| formula | space group | case | theory | remark | result |
|---|---|---|---|---|---|
| ZrMo4N4 | I4/m, #87 | - | LDA | doubtful: it includes the strain energy of another functional's geometry | formation energy from the elements -0.86 eV atom⁻¹ |
| Bi3SbS3Te3 | Pm | -0.8% uniaxial strain along [010] | HSE06+D3(BJ) | - | calculated minimum direct band gap 0.849 eV |
| GaCoRuHf | F-43m, #216 | - | HSE | - | formation energy from the elements -0.60 eV atom⁻¹ |
| La2ZnSi | Fm-3m | - | r²SCAN+D3(BJ) | - | volume per atom 25.2 A^3/atom |
| V4Ni | C2/m | -3% biaxial strain in the (001) plane | r²SCAN | - | minimum optical phonon frequency ω_min at the Γ point (imaginary modes negative) 143.4 1/cm |
| ScIn3O6 | R-3, #148 | - | r²SCAN+D3(BJ) | - | average electron effective mass 0.28 m_e |
| L12 FeCu3 | Pm-3m | - | WC | not the ground state | formation energy from the elements 0.23 eV atom⁻¹ |
| Al3Rh2Nb | P4/mmm, #123 | - | HSE | - | volume per atom 14.2 A^3/atom |